| Compound | Symmetry | Case | Method | Result |
|---|---|---|---|---|
| CGeSi6 | Cm | biaxially strained by -3.6% in the (100) plane | AM05 | density of states N(E) averaged over approximately E_F ± 0.2 eV 0.132 states/eV per atom |
| Si2TiW | Imm2 | uniaxially strained by +1% along [001] | GGA-PBE | density of states N(E) averaged over approximately E_F ± 0.2 eV 0.368 states/eV per atom; mean Fermi speed 5.090 10⁵ m/s |
| h-ZrRuP | P-62m | - | revPBE | density of states N(E) averaged over approximately E_F ± 0.2 eV 0.643 states/eV per atom |
| BInP2 | R3m | - | GGA-PBEsol | density of states N(E) averaged over approximately E_F ± 0.2 eV 0.056 states/eV per atom |